{"compound": "TiMnGa", "space_group": "I4mm", "method": "r²SCAN", "volume [Å³ per atom]": 13.5}